Computed values

With RPBE//rev-vdW-DF2, we obtain for the reaction CH3C(CH)C(CH2)CH3* + O* → CH3C(CH)C(CH)CH3* + OH* on Ru(10-11) an activation barrier from the separately adsorbed reactants of 1.26 eV.
With r2SCAN ΔSCF on r2SCAN+rVV10 geometries, we obtain for a surface Si atom (bonded to 3 Si, and to Zn of the adsorbate; 0.2 Å below the adsorbate-free surface's top heavy atom) beside reacted ZnMe2 (split into CH3Zn (on Si) and CH3 (on Si)) on clean Si(100)-p(2×2) with buckled dimers (coverage 0.85 per nm²) (remark: its lab check passed, but had no case like this; other products may be lower) a core-level Si 2p3/2 binding energy (from the vacuum level of the adsorbate-free surface, calibrated to one measured line) of 103.90 eV, a core-level Si 2p3/2 binding-energy shift (relative to the substrate's own line) of -0.35 eV, an initial-state part of the Si 2p3/2 shift (relative to the substrate's own line) of -0.44 eV and a final-state (screening) part of the Si 2p3/2 shift (relative to the substrate's own line) of 0.09 eV.